Computed values

compound	space group	case	method	remark	result
Al3GaB2P6	Pm, No. 6	-	DFT-PBE	-	ΔE_f -0.32 eV atom⁻¹
Ga2ScAl3B2N8	Cm, No. 8	-	rev-vdW-DF2	-	electron effective mass m* 0.77 mₑ
Ge3Si	P3m1	(11-20) surface, 4.0 Å film, hydrogen-capped	DFT-PBE	-	ionization potential (IP) 5.46 eV
NaLi5CdBr8	Immm, No. 71	-	DFT-PBEsol	-	V/N 22.6 Å^3/atom
zirconium triselenide (ZrSe3)	P21/m, No. 11	two-dimensional (2D) nanosheet, 2-layer	optB88-vdW	doubtful	density of states N(E) averaged over approximately E_F ± 0.2 eV 0.088 states/eV per atom
SnSe2	I-42d	(110) surface, 13.4 Å film	HSE06@PBE	-	ionization potential (IP) 6.79 eV
CoNiSi4	R-3m, No. 166	point defect Ru_Co, 1/4 substitution	MACE-MPA-0 (machine-learned potential)	-	energy of substitution 0.73 eV
ordered Si0.5Ge0.25Sn0.25	R3m, No. 160	(11-20) surface, d_slab = 8.2 Å, hydrogen termination	DFT-PBEsol	-	electron affinity χ 3.54 eV